DFT results

Task: estimate the r2SCAN result for Bi1 Hf1 K1 O6 Ti1 [F4̄3m, #216].
Answer: calculated electronic band gap 1.66 eV

Q: What does PBEsol give for L12 TiPd₃ (-2.4% biaxial strain in the (111) plane)?
A: The strain energy is 24.42 meV/atom and the direction-averaged in-plane stress σip (positive for tension) is -11.79 GPa.

Q: What does rigid-ion Morse (force field) give for Ba4 O12 Ti1 Zr3 [P4/mmm, #123]?
A: The atomic volume is 14.3 Å³/atom.

Q: What does GAM give for Ag1 Se1 Te1 Y1 [R3̄m, #166] (remark: doubtful: it includes the strain energy of another functional's geometry)?
A: The formation energy per atom is -0.68 eV atom⁻¹.

Q: What does MVS give for beta-molybdenum monoboride (+1.6% uniaxial strain along [010]) (remark: doubtful: the k-mesh, or the interpolation on it, may be too coarse)?
A: The average DOS within approximately ±0.2 eV of the Fermi level is 0.461 states/eV per atom and the average Fermi velocity is 5.827 10⁵ m/s.

Q: What does PET-OMat-S (machine-learned potential) give for Ag2 Al3 Sr1 [P6/mmm, #191]?
A: The shear modulus (VRH average) is 37.03 GPa, the polycrystalline Young's modulus (Hill) is 93.58 GPa, the elastic stiffness coefficient c11 is 103.2 GPa, the elastic stiffness coefficient c12 is 38.92 GPa, the elastic stiffness coefficient c13 is 45.98 GPa and the elastic stiffness coefficient c33 is 130.5 GPa.

Task: estimate the HSE06 result for Cr1 F6 Hf1 [I4/mmm, #139] (spins ferromagnetic) (remark: doubtful: it includes the strain energy of another functional's geometry).
Answer: formation energy per atom -3.57 eV atom⁻¹

Q: What does r2SCAN give for Bi9 S2 Se4 [P1̄, #2]?
A: The formation energy per atom is -0.20 eV atom⁻¹.

Task: estimate the LDA result for Mg2In2S3Te2 [P-3m1].
Answer: conduction-band effective mass 0.27 mₑ

Q: What does PET-OMat-S (machine-learned potential) give for Ag1 In5 S7 Se1 [R3m, #160] (remark: without LO-TO splitting)?
A: The maximum zone-center phonon frequency (no LO-TO splitting) is 332 cm-1.

Q: What does rVV10 give for C2H6Hg2O6S2 [C2/c] (at 1.5 GPa)?
A: The conduction-band effective mass is 0.62 mₑ.

Q: What does MGGAC give for B4 Fe3 Mo1 [Pm, #6]?
A: The net magnetization is 0.88 μ_B/atom.

Q: What does HISS give for C₁₆H₆F₄N₂O₂ [P2₁/c, #14]?
A: The calculated electronic band gap is 1.91 eV.

Q: What does r2SCAN give for Co2 Ga1 Ir2 Mg1 Ti2 [P4̄m2, #115]?
A: The bulk modulus is 182 GPa.

Task: estimate the HSE06+D3 result for Br1 Cl1 Ga2 O2 [Pmm2, #25].
Answer: atomic volume 17.2 Å³/atom

Q: What does vdW-DF give for Ni3Ag7 [C2/m]?
A: The calculated electronic band gap is 0.00 eV.

Task: estimate the HSE06+D3 result for carbon ditelluride [Pnma, #62].
Answer: atomic volume 38.0 Å³/atom

Task: estimate the LDA result for Ag8 In3 Sb1 [R3m, #160] (remark: doubtful: it includes the strain energy of another functional's geometry).
Answer: formation energy per atom 0.05 eV atom⁻¹

Task: estimate the OFR2 result for Co1 Ge2 Ir3 [P3m1, #156].
Answer: net magnetization 0.19 μ_B/atom

Task: estimate the WC result for Ru5Co3PtNi [P4mm] (remark: doubtful: it includes the strain energy of another functional's geometry).
Answer: formation energy per atom 0.14 eV atom⁻¹

Q: What does PBEsol give for Ba1 Fe1 O5 Sr2 [Immm, #71] (spins alternating (001) planes) (remark: doubtful)?
A: The net magnetization is 0.00 μ_B/atom.

Task: estimate the HSE06 result for Cd5 Hg2 Se7 [R3m, #160].
Answer: calculated minimum direct energy gap 0.799 eV

Task: estimate the r2SCAN result for Pt4In3Sn [Fmmm] (on the lattice of Pt4In3Ga).
Answer: Debye temperature (elastic) 168.7 K

Q: What does PBEsol give for ordered Rb₀.₅Na₂.₅As [Immm, #71] (-0.5% biaxial strain in the (010) plane)?
A: The strain energy is 0.329 meV/atom and the direction-averaged in-plane stress σip (positive for tension) is -0.179 GPa.